Calculated properties

amorphous InGaZnO4 of low density (4.75 g/cm³), Ga atom (with a share of the trapped electrons; neighbours O at 1.87, 1.88 and 1.89 Å; nearest metal In at 2.70 Å; 1.62 Å from the defect) at an O vacancy (charge 0; the missing O was bonded to 2 In and 1 Ga; nearest metals Ga at 1.6 Å, In at 1.8 Å, In at 2.4 Å, Ga at 3.4 Å and In at 3.6 Å) | r²SCAN (remark: such values missed their lab check; a learned potential made the glass) | C_Q (e²qQ/h) of ⁷¹Ga: 10.0 MHz | EFG asymmetry parameter η: 0.47